Simulation summary

r2SCAN predicts that Y₂Cu₅Al₅ (Pmmm) has a bulk modulus of 111 GPa. r2SCAN gives Ca₂Mg₂Al₁₅ (R3̄m) a bulk modulus of 68 GPa. r2SCAN+rVV10 gives Ga₂BiAs (P4̄m2) a bulk modulus of 56 GPa. r2SCAN gives Sc₃Pd₂PtGa₃ (P6̄2m) a bulk modulus of 123 GPa. r2SCAN gives AuCu3-type YbIn₃ a bulk modulus of 52 GPa. r2SCAN gives Y₄RhAg (F4̄3m) a bulk modulus of 62 GPa. r2SCAN gives Th₃Ni₃Sn₄ (I4̄3d) a bulk modulus of 101 GPa. Experiment gives Si (cubic diamond, Fd-3m) a bulk modulus of 98 GPa (298 K). r2SCAN gives type-II clathrate Si (Fd-3m) a bulk modulus of 83 GPa. r2SCAN+rVV10 gives SrNb3Se6 (P63/mcm) a bulk modulus of 58 GPa. r2SCAN predicts that BaCuAuP (P4/nmm) has a bulk modulus of 64 GPa. r2SCAN gives AgZn₅Ga₄ (R3̄m) a bulk modulus of 77 GPa. r2SCAN predicts that Hf₂NiRuSb₂ (I4̄2d) has a bulk modulus of 148 GPa. r2SCAN predicts that Pd₄Pt₃In (C2/m) has a bulk modulus of 202 GPa. r2SCAN predicts that LiPrSn (P63mc) has a bulk modulus of 51 GPa. r2SCAN+rVV10 gives Ba₃Sc₂Bi₄ (C2/m) a bulk modulus of 27 GPa. r2SCAN gives BaCuMgF₇ (P2₁/c) a bulk modulus of 67 GPa. r2SCAN+U gives Nb9MoO25 (C2) a bulk modulus of 161 GPa. r2SCAN gives ZrTiZnGa (I4̄m2) a bulk modulus of 113 GPa. r2SCAN gives K₂Sn(OH)₆ (R3̄) a bulk modulus of 39 GPa. r2SCAN predicts that Ca₂Au₃Ga₄Al (P4̄m2) has a bulk modulus of 82 GPa. r2SCAN gives SrRh₂Al₅ (Immm) a bulk modulus of 76 GPa. r2SCAN+rVV10 gives La₆Bi₂Sb₃Se (C2/m) a bulk modulus of 58 GPa. r2SCAN gives Zr₃NiRhIrAl₃ (P6̄) a bulk modulus of 161 GPa. r2SCAN predicts that LiSr4B3N6 (Im-3m) has a bulk modulus of 79 GPa. r2SCAN+rVV10 gives AgAu₂SnTe₄ (I4̄2m) a bulk modulus of 55 GPa. r2SCAN predicts that Ta₅Cu (C2/m) has a bulk modulus of 198 GPa. r2SCAN gives Na₃Mg₂SbS₆ (C2/m) a bulk modulus of 50 GPa. r2SCAN gives Fe₂Ni₉Ga (P4/mmm) a bulk modulus of 208 GPa. r2SCAN gives ZrCoGa₅ (P4/mmm) a bulk modulus of 120 GPa. r2SCAN+rVV10 gives Ba₂TiS₄ (P2₁/m) a bulk modulus of 34 GPa. r2SCAN predicts that TiNbGe₂As₂ (P4mm) has a bulk modulus of 135 GPa. r2SCAN gives Ir₃GaAl₂ (P4/mmm) a bulk modulus of 251 GPa.